Task: estimate the r²SCAN with HSE06 band edges result for an oxygen antisite on the sulfur site (O_S) in tetragonal Sm₂Ti₂O₅S₂ (I4/mmm, no. 139) (in the growth environment that most promotes this defect).
Answer: energy of formation for net charge +1 with the electron chemical potential at the VBM 0.70 eV and energy of formation for net charge 0 with the electron chemical potential at the VBM 0.73 eV